DFT results

Rb2VBr6 [Fm-3m], neutral Rb interstitial, 36-atom cell, from the pure elements by DFT-LDA => formation energy -1.3 eV
indium gallium aluminum phosphide (In2GaAl4P7) [Cm, monoclinic], neutral In vacancy (site 1 of 2), vs. pure elements, 28 atoms/cell by r2SCAN meta-GGA (remark: doubtful) => formation energy 4.5 eV
Bi4Sb2SeTe8 [P3m1, trigonal], neutral interstitial Sb, vs. pure elements, 45 atoms/cell by MACE-MPA-0 (machine-learned potential) (remark: doubtful: it includes the strain energy of another functional's geometry) => formation energy 1.3 eV
BaMgGa3 intermetallic [I-4m2, tetragonal], neutral Ba-on-Mg antisite, vs. pure elements, 25 atoms/cell by r2SCAN+SOC (remark: doubtful: it includes the strain energy of another functional's geometry) => formation energy 1.7 eV
Li2BiSbTe4 [P2/m, monoclinic], neutral Sb-on-Te antisite (next to 2 Bi, 3 Li and 1 Sb), vs. pure elements, 32 atoms/cell by DFT (PBEsol) => formation energy 1.1 eV
Ti9ZnIn2 [P4/mmm], neutral Ti vacancy (site 3 of 4), 24-atom cell, from the pure elements by DFT-LDA (remark: doubtful: it includes the strain energy of another functional's geometry) => formation energy 2.0 eV
yttrium platinum phosphide (YPt3P) [Pm, monoclinic], neutral interstitial Y, vs. pure elements, 30 atoms/cell by PET-OMAD-S (machine-learned potential) => formation energy 0.7 eV
Ta3WRu2 intermetallic [P4/mmm, tetragonal], neutral Ru-on-Ta antisite (14-fold site), vs. pure elements, 24 atoms/cell by SevenNet-0 (machine-learned potential) => formation energy 0.2 eV
W2Ru3Ir3 intermetallic [Pm, monoclinic], neutral W-on-Ir antisite (site 1 of 3), vs. pure elements, 32 atoms/cell by r2SCAN meta-GGA => formation energy 1.6 eV
Hf2Pd9Bi intermetallic [P4/mmm, tetragonal], neutral Pd vacancy (site 4 of 4), vs. pure elements, 24 atoms/cell by DFT (PBEsol) => formation energy 1.6 eV
BiSb2GaTe6 [Cm], neutral Te vacancy (site 4 of 6), 30-atom cell, from the pure elements by DFT-LDA (remark: doubtful: it includes the strain energy of another functional's geometry) => formation energy 1.1 eV
Al4NAs3 [C2, monoclinic], neutral Al vacancy (next to 4 As), vs. pure elements, 48 atoms/cell by DFT-LDA (remark: doubtful: it includes the strain energy of another functional's geometry) => formation energy 2.6 eV
zinc gallium tin nitride (ZnGa2SnN4) [I-4, tetragonal], neutral O interstitial, vs. pure elements, 40 atoms/cell by HSE06 hybrid DFT (remark: doubtful: it includes the strain energy of another functional's geometry) => formation energy 1.6 eV
Sn2Pt3SSe9 [P3m1, trigonal], neutral Se vacancy (site 3 of 9), vs. pure elements, 45 atoms/cell by MACE-MPA-0+D3(BJ) (machine-learned potential) => formation energy 2.1 eV
Pb4Sn3S5Se2 [Cm], neutral Pb-on-Sn antisite (site 3 of 3), 42-atom cell, from the pure elements by r2SCAN+SOC (remark: doubtful: it includes the strain energy of another functional's geometry) => formation energy -0.4 eV
Ga2Al3BAs6 [Pm, monoclinic], neutral Ga vacancy (site 1 of 2), vs. pure elements, 24 atoms/cell by DFT-LDA (remark: doubtful: it includes the strain energy of another functional's geometry) => formation energy 2.5 eV
MnFeAl2 intermetallic [Cmcm, orthorhombic], neutral Fe vacancy, vs. pure elements, 32 atoms/cell by DFT (PBEsol) => formation energy 1.3 eV
SrYAgSe3 [P21/m], neutral Ag-on-Sr antisite, 24-atom cell, from the pure elements by r2SCAN+rVV10 => formation energy 5.4 eV
Sc2GaAlN4 [C2/m], neutral N vacancy (next to 2 Al, 1 Ga and 3 Sc), 32-atom cell, from the pure elements by HSE06 hybrid DFT (remark: doubtful: it includes the strain energy of another functional's geometry) => formation energy 4.2 eV
titanium aluminum nitride (Ti2AlN) [R3m, rhombohedral], neutral interstitial Al, vs. pure elements, 28 atoms/cell by optB88-vdW (remark: doubtful: it includes the strain energy of another functional's geometry) => formation energy 1.6 eV
niobium manganese oxide (Nb6Mn3O11) [P-3m1, trigonal], neutral Ar interstitial, vs. pure elements, 40 atoms/cell by HSE06 hybrid DFT (remark: not the ground state; doubtful: it includes the strain energy of another functional's geometry) => formation energy 5.6 eV
In2GaPAs2 [Pm], neutral In-on-Ga antisite (next to 3 As and 1 P), 24-atom cell, from the pure elements by r2SCAN meta-GGA => formation energy 0.0 eV
magnesium nickel boride (Mg2Ni3B) [R-3m, rhombohedral], neutral Ni-on-Mg antisite, vs. pure elements, 24 atoms/cell by MACE-MPA-0 (machine-learned potential) => formation energy 0.6 eV
Sc5Ga2Sn intermetallic [Fmmm, orthorhombic], neutral Sc-on-Ga antisite, vs. pure elements, 32 atoms/cell by r2SCAN meta-GGA => formation energy 3.1 eV